First-principles data

SevenNet-l3i5 (machine-learned potential) gives FeBi2F8 in C2/m a Hill shear modulus of 24.10 GPa, a Young's modulus E in the Hill approximation of 64.51 GPa, a polycrystalline Poisson's ratio ν (Hill average) of 0.338, a longitudinal wave velocity of the polycrystalline aggregate of 3.964 km/s, a speed of sound (shear waves, polycrystal) of 1.960 km/s and a θD from the mean sound velocity of 265.3 K.
r2SCAN gives the (11-20) surface of CsRhSe2 in P-3m1 (7.7 Å film) a surface energy γ of 0.5 J m-2.